Simulation summary

r²SCAN run on CsPbSbBr6 (P312) finished: mass density = 3.918 g/cm^3, average nearest-neighbor distance = 2.942 Å, unit-cell parameter a = 7.588 Å, unit cell dimension c = 8.001 Å, mean Pb-site bond distance (CN = 6) = 3.038 Å